Calculated properties

Q: What does a mean-field microkinetic model on optB88-vdW//rev-vdW-DF2 (worse than guessing on published processes) give for thermal ALD of Rh on Rh(111) from Rh(hfac)(CO)2, then AlH3(N(CH3)3) (doses: 10 Pa for 2 s then 100 Pa for 10 s, with 5 s purges, hfac: hexafluoroacetylacetonate) (remark: this model missed its lab check; the model has no sink for the precursor's carbon, so any that stays limits growth; the cycles deposit an excess of the co-reactant's metal, with solid RhAl favoured; the co-reactant alone keeps depositing its own metal)?
A: The net Rh growth per cycle (100 °C) is 0.074 atoms/nm².